First-principles data

NbFe$_{4}$B$_{2}$ in Cmmm, (1 0 0) face, film thickness 8.4 Å; PBEsol; mean density of states in a window of roughly ±0.2 eV centred on E$_{F}$: 0.901 states/eV per atom; spin polarisation near the Fermi level: 2.65 %; maximum site-projected spin moment: 2.256 Bohr magnetons